First-principles data

HfSnSiO6 [P2, No. 3] (fixed SnGeSiO6 cell) was studied in LDA (remark: doubtful), where its orientationally averaged effective hole mass (harmonic average) equals 1.956 m_0. LiPO2 [P3m1, No. 156] was studied in PBE+D3(BJ), where its orientationally averaged effective hole mass (harmonic average) equals 0.520 m_0. Within SCAN, TiFe2BaO6 [R3, No. 146] (-1% [0001] uniaxial strain) is found to have an orientationally averaged effective hole mass (harmonic average) of 1.803 m_0 and a maximum site-projected spin moment of 3.956 Bohr magnetons. NbTaLi2O6 [R-3, No. 148] (+3% (0001) biaxial strain) was studied in PBE, where its orientationally averaged effective hole mass (harmonic average) equals 1.894 m_0. InTlClBr [P4mm, No. 99] (+2% axial strain along [001] at fixed cross-section) was studied in LDA, where its orientationally averaged effective hole mass (harmonic average) equals 0.251 m_0, its strain energy E_s equals 1.606 meV atom⁻¹ and its uniaxial stress σ (positive in tension) equals 0.943 GPa. InLiH2F2 [R3m] (at 8 GPa) was studied in optB88-vdW, where its orientationally averaged effective hole mass (harmonic average) equals 0.783 m_0. Within GLLB-SC, α-Ga2O3 [R-3c] (+2% uniaxial strain along [0001], other dimensions held) is found to have an orientationally averaged effective hole mass (harmonic average) of 1.503 m_0. hexagonal perovskite cesium magnesium trichloride was studied in WC, where its orientationally averaged effective hole mass (harmonic average) equals 2.314 m_0. In5P4As [I-4m2] (+0.75% biaxial strain in the (001) plane) was studied in r2SCAN, where its orientationally averaged effective hole mass (harmonic average) equals 0.141 m_0, its strain energy E_s equals 0.756 meV atom⁻¹ and its half-trace of the in-plane stress tensor (compression negative) equals 0.658 GPa. Within r2SCAN, TiSi2GeO8 [P-1, No. 2] (at p = 12 GPa) is found to have an orientationally averaged effective hole mass (harmonic average) of 1.419 m_0. Measurements on unstrained Si (phase not stated) find a hole mass of 0.16 m_e (lowest hole mass). open-framework silicon (Si24) (-1.5% (100) biaxial strain) was studied in GFN1-xTB (tight binding), where its orientationally averaged effective hole mass (harmonic average) equals 0.449 m_0, its strain energy E_s equals 5.229 meV atom⁻¹ and its half-trace of the in-plane stress tensor (compression negative) equals -2.381 GPa. Within LDA, SnGe2O6 [C222] (remark: doubtful) is found to have an orientationally averaged effective hole mass (harmonic average) of 3.387 m_0. barium calcium tungstate [I4/m, No. 87] was studied in LDA (remark: doubtful), where its orientationally averaged effective hole mass (harmonic average) equals 5.815 m_0. Within PBEsol+D3, magnesium dichloride [P4_2/mnm, No. 136] (-1% (001) biaxial strain) is found to have an orientationally averaged effective hole mass (harmonic average) of 1.356 m_0, a strain energy E_s of 1.116 meV atom⁻¹ and a half-trace of the in-plane stress tensor (compression negative) of -0.776 GPa. Within PBEsol, ZnMgSe2 [P3m1, No. 156] is found to have an orientationally averaged effective hole mass (harmonic average) of 0.387 m_0, a G_H of 18.19 GPa, a Hill-averaged Young's modulus of 49.26 GPa, an elastic tensor component C11 of 82.02 GPa and an elastic tensor component C12 of 45.43 GPa. Within rSCAN, ScSi2TaO8 [I-4m2, No. 119] (-0.75% (110) biaxial strain) is found to have an orientationally averaged effective hole mass (harmonic average) of 2.297 m_0.